Simulation summary

At the DFT (LDA) level, MgCd3Zn2Te2S4 in Cm (remark: doubtful: it includes the strain energy of another functional's geometry) shows an energy relative to the composition-weighted average of MgCd3Zn2S6 and MgCd3Zn2Te6 in their Cm forms of 23.21 meV per atom.